We ran r2SCAN+rVV10 on a near-interface O dangling bond bonded to two Al for a-Al2O3 on 1L-MoS2 (1.3 Å into the amorphous Al2O3 from interface 1) (remark: one site in one model; shallow levels aren't counted; the defect moves or rebonds away from this site; includes a wider rearrangement of the stack; its depth differs with its charge) and found that its energetically favored charge state with E_F at the top of the valence band of monolayer MoS2 is 1 e and its lowest-energy charge state when the Fermi level is at the conduction band edge of the MoS2 monolayer is -1 e. We ran HISS on Mo_Si near the amorphous SiO2/MoS2 monolayer heterointerface (3.1 Å into the amorphous SiO2 from interface 2, at a site bonded to 4 O) (remark: one site in one model; shallow levels aren't counted; includes a wider rearrangement of the stack) and found that its energetically favored charge state with E_F at the top of the valence band of monolayer MoS2 is 1 e and its lowest-energy charge state when the Fermi level is at the conduction band edge of the MoS2 monolayer is 0.00 e.